DFT results

* an O dangling bond (backed by two Hf) near the interface of amorphous HfO2 on monolayer MoS2, 1.2 Å into the amorphous HfO2 from interface 1, total charge 0, reaction: O-H → bare O + H on a nearby anion: r2SCAN+rVV10 + transition-state theory with a kT/h prefactor (remark: one path at one site in one model; not checked against measurements) log10(k$_{forward}$ [s⁻¹]), ZPE included, at 125 °C 2.6, log10(k$_{forward}$ [s⁻¹]), ZPE included, at 400 °C 7.0
* the aqueous cleavage of the Zr-O bond of Zr(OH)3-OSi(OH)3 (a cluster model of a silicate of Zr) by H2O2 (keeping its O-O bond), 3 further explicit waters, etchant at 1 mol/L, a path on which the metal first binds the new group: ωB97M-V/C-PCM//B3LYP-D4 (remark: this method missed its lab check; the change with temperature is unreliable; the metal has fewer neighbors than in many solids, so may react far more easily than its film; the metal may hold too few waters; ωB97M-V's barriers on metals are below measured ones; forms with a further bridge, which can be much lower, were left out) common logarithm of the transition-state theory (TST) rate per bond per second in 1 molar etchant at 80 °C 3.0
* bare tetragonal SrTiO3(001), SrO-ended, ordered monolayer of the thiol C8H18S (R-SH → RS* + H*, R = octyl, H* on a surface anion), 3.3 molecules per nm², 1 per cell: rev-vdW-DF2 number of gauche defects in the tails 0 per cell, average number of bonds formed with the substrate 2 per molecule, average adsorbate–substrate bond length d(S–Sr) 3.01 Å
* β-Ga$_{2}$O$_{3}$, defect pair of a Fe substitutional on Ga and a F substitutional on O (Fe$_{Ga}$–F$_{O}$), charge 0, spin 2, on the O site with 3 Ga at a mean 1.91 Å and the Ga site with 6 O at a mean 2.00 Å, about C1 symmetry, nucleus: F with 2 Ga at 1.90 to 2.13 Å and 1 Fe at 2.26 Å, part of the defect, 2.26 Å from the atom with the most spin: PBEsol on HSE06 geometries ∫(ρ↑ − ρ↓) dV over the atom's Voronoi cell 0.036 electrons
* Ga7AlAs8 (F-43m), interstitial Pt, an ordered alloy, with the pure elements as reservoirs: HSE06 (remark: a lower state may be missing; a hybrid suits this metal reservoir poorly; not checked against measurements) defect formation enthalpy with the Fermi energy at midgap 1.44 eV, q minimizing the formation energy E$_{f}$(q) at E$_{F}$ = E$_{g}$/2 above the VBM 0.00 e, E$_{form}$ at the VBM (q = 0) 1.44 eV
* C vacancy near the SiO$_{2}$/4H-SiC(1$\bar{1}$00) interface, 0.2 Å into the 4H-SiC from interface 2, at a site bonded to 1 O + 3 Si: HSE06 (remark: one site in one model; a metastable level; the defect moves or rebonds away from this site; includes a wider rearrangement of the stack; this method missed its lab check; includes rebonding) ε$_{vert}$(+2 → +1) − E$_{VBM}$ of 4H-SiC 3.24 eV, ionic relaxation energy in charge state +1 after a vertical transition from charge state +2 2.70 eV, mass-weighted distortion ΔQ (+2/+1) 12.9 amu^½ Å
* 2H-MoS$_{2}$, defect pair of H in an interstitial position and a Se substitutional on S (H$_{i}$–Se$_{S}$), 2H polytype, at the measured lattice, charge -1, Cs symmetry, local vibrational mode: the 2nd highest of 3, a bend or wag of H across its bond to S: HSE06 harmonic vibrational frequency 821 1/cm
* GaN, Ir substitutional on Ga (Ir$_{Ga}$), charge -1, spin 3/2, about C3v symmetry, nucleus: Ga with 4 N at 1.90 to 1.97 Å, 3.15 Å from the atom with the most spin, mean of 3 alike: PBEsol on HSE06 geometries e²qQ/h for ⁶⁹Ga -11.6 MHz, ∫(ρ↑ − ρ↓) dV over the atom's Voronoi cell 0.013 electrons
* unsupported 6-cation-layer slab model of the rutile (P42/mnm) TiO$_{2}$ (110) surface, 2×1 cell, bare, doped with 2 In for Ti and 1 O vacancy per 38 Å² cell, dopants in the second cation layer: one-shot HSE06 on r2SCAN+rVV10 orbitals and geometries (remark: not checked against measurements; one-shot gaps come out too wide in this compound; the k-mesh can miss a band edge) electron affinity of the surface near the dopants 4.01 eV, far-side electron affinity 4.36 eV, computed E$_{g}$ (counting any surface states) 3.9 eV
* the gas-phase insertion TiI4 + SiF2 → Ti(SiF2I)I3: ωB97M-V//ωB97X-D3(BJ) (remark: this method missed its lab check on transition metals' reaction enthalpies) ΔH of reaction at 298 K -60.2 kJ mol⁻¹, ΔG$_{rxn}$ (100 °C, 1 bar) -1.7 kJ mol⁻¹, ΔG$_{rxn}$ (200 °C, 1 bar) 14.7 kJ mol⁻¹, ΔG$_{rxn}$ (300 °C, 1 bar) 31.1 kJ mol⁻¹, ΔG$_{rxn}$ (400 °C, 1 bar) 47.4 kJ mol⁻¹
* non-crystalline Ga-Zn oxide of metal composition Ga:Zn = 2:1, O atom (of a hydroxyl; neighbours Ga at 1.88 Å (which has 5 O), Zn at 2.01 Å (5 O); H at 0.972 Å; 0.97 Å from the defect) at interstitial H (charge -1; as a hydroxyl; nearest metals Ga at 2.4 Å, Zn at 2.5 Å, Zn at 2.7 Å, Ga at 3.2 Å and Ga at 3.2 Å): LAK ΔSCF on r2SCAN geometries (remark: a learned potential made the glass; metals trap two of the electrons; without the cell's charged background, about 0.2 eV higher per unit of positive charge) O 1s XPS binding energy shift vs. the mean over O atoms in the defect-free film 1.34 eV
* amorphous SiO2 with 4.1 OH per nm², band of the Si-O stretch of OH bonded to Si (mixed with the motion of the slab's own bonds; one mode per cell) at the reacting site after the step O-H* + O-SiCl3* → (O)2SiCl2* + HCl (earlier: SiCl4 binds at O-H and loses Cl as HCl), 1.5 nm² cell: r2SCAN+rVV10 (remark: such values missed their lab check in r2SCAN+rVV10; one small patch, and a learned potential made the glass; the product may have lower forms) harmonic frequency 1025 1/cm, harmonic frequency ω of the deuterated analog (D for H) 997 1/cm
* gas-phase reaction SnClF + HF → SnF$_{2}$ + HCl: PW6B95-D3(BJ)//ωB97X-D3(BJ) ΔH of reaction at 298 K 20.2 kJ mol⁻¹
* a single Al adatom on Ag(111) under 3% of biaxial tension: r2SCAN+rVV10 nearest-neighbour distance to Ag at the preferred adsorption site 2.54 Å, z$_{ad}$ − z$_{top}$(clean) at the lowest-energy site 1.76 Å, Bader charge at the most stable site 0.84 e, absolute value of the Hirshfeld-projected spin moment on the adatom, most stable site 0.00 Bohr magnetons, hcp-hollow energy minus fcc-hollow energy 0.014 eV
* amorphous indium gallium zinc oxide with an atomic ratio of In:Ga:Zn = 2:1:3, Zn atom (neighbours O at 1.92, 1.93, 2.05 and 2.12 Å; nearest metal Ga at 2.78 Å; 3.74 Å from the defect) at an O vacancy (charge +2; the missing O was bonded to 2 Ga and 2 Zn; nearest metals Ga at 1.9 Å, Zn at 2.4 Å, Ga at 2.4 Å, Zn at 2.5 Å and Zn at 3.6 Å): HSE06 on r2SCAN geometries (remark: such values missed their lab check; a learned potential made the glass; includes a lasting rearrangement of the glass) QCC C_Q for Zn-67 27.2 MHz, EFG asymmetry parameter η 0.44
* Sr/Hf co-doped BaTiO$_{3}$ perovskite (1 Sr replacing Ba and 1 Hf replacing Ti per 8 f.u.), one quasi-random cell, stress-free, space group R3m: r2SCAN+rVV10 (remark: not checked against measurements) CN_eff(Sr) 11.5, maximum strontium offset with respect to its site in the ideal structure 0.17 Å, average Ti–ligand bond length 1.946 Å, min. Ti bond length 1.863 Å, CN_eff(Ti) 5.1, maximum titanium offset with respect to its site in the ideal structure 0.19 Å